DFT results

According to r²SCAN+U, Mn2FeReO6 in R3 has a volume of 11.1 Å³/atom.
At the r²SCAN+DMFT at 600 K with a fixed double counting level, As4Pd in P21/c shows a magnetic ions' share of the states at the poorer edge of the gap by DMFT, taken as 0 if there is no gap or a wide band sets it of 0.00 %.
According to r2SCAN, BiCuO3 in R3c has a shear modulus of 61 GPa and a Young's modulus of 159 GPa.
According to r2SCAN, the KSb (100) surface in P21/c has an ionization energy of 2.82 eV.
At the HSE06 level, Y2Mn2O5 in Pnma shows a net magnetic moment of 0.00 μB/atom.
At the r²SCAN+U+rVV10 level, BiCuNi2O6 in R3 shows a largest atomic moment of 1.66 μB, a magnetisation of 0.22 T and a lead of parallel spins over the best other order of -94 meV per magnetic atom.
At the r2SCAN level, Cu2Ge2RhSi2Ti2 in Pnma (spin-unpolarized) shows a formation energy of -0.37 eV/atom.
According to r2SCAN, FeSnV in Cm has a calculated band gap of 0.00 eV.
At the r²SCAN+rVV10 level, BiSi2Se6 in P63/mcm shows a density of 5.16 g/cm³, an energy above competing phases of 191 meV/atom, a cohesive energy of 3.42 eV/atom and a states at Fermi level of 0.19 per eV per atom.
According to r2SCAN, K2TlGaO4 in I-4 has a volume of 16.9 Å³/atom.
At the r2SCAN level, alpha-MoSi2 shows a density of 6.30 g/cm³, an energy above competing phases of -147 meV/atom, a cohesive energy of 5.45 eV/atom and a states at Fermi level of 0.07 per eV per atom. When MoSi2 (I4/mmm) is measured, the density is 6.26 g/cm³ (theoretical full density).
At the r²SCAN+U level, CaCu3GeO12Tc3 in R-3 shows a density of 6.38 g/cm³ and an energy above competing phases of 17 meV/atom.
According to r²SCAN+rVV10, RuTaO5 in P2/c has a density of 7.71 g/cm³, an energy above competing phases of 22 meV/atom and a cohesive energy of 6.26 eV/atom.
At the r2SCAN level, Be2AlPN4 in I-42m shows a calculated band gap of 4.18 eV.
At the PET-MAD, harmonic, on a structure that the potential relaxed and DFT didn't level, Hf2Si3Bi2 in Cmcm shows a lowest optical phonon at Γ (negative if imaginary) by a learned potential of 3 cm⁻¹, a highest phonon at Γ without the LO shift by a learned potential of 434 cm⁻¹, a lowest phonon among the waves that double the cell (negative if imaginary) by a learned potential of -38 cm⁻¹, a most imaginary phonon (negative, or 0 if there is none) by a learned potential of -38 cm⁻¹ and a top of the phonon spectrum by a learned potential of 446 cm⁻¹.
According to a learned potential, at 300 K with vibrations, on a structure that the potential relaxed and DFT didn't, AsFeLiO4 in C2221 has a volume at 300 K with vibrations by a learned potential of 13.32 Å³ per atom.
According to r2SCAN, the H13Sr2Ta4 (110) surface in F-43m has a surface energy of 0.92 J/m2.
According to HSE06, BeCd6Cr16NiS32 in Cm has a calculated band gap of 1.60 eV.
At the r2SCAN level, LiFe3Ni3SiP3 in P-6m2 shows a formation energy of -0.49 eV/atom.
According to r²SCAN+rVV10, I6K2Se in P21/c has a formation energy of -0.75 eV/atom.
According to r2SCAN, AsGa2LiSe2 in I-4m2 has a shear modulus of 26 GPa and a Young's modulus of 65 GPa.
At the r2SCAN level, B2Ni2Sr in Cmcm shows a volume of 15.0 Å³/atom.
At the r²SCAN+U level, C2MnO6Sr in P312 shows a density of 3.53 g/cm³.
According to r²SCAN+rVV10, Rb4S3Se in Cmmm has a net magnetic moment of 0.00 μB/atom.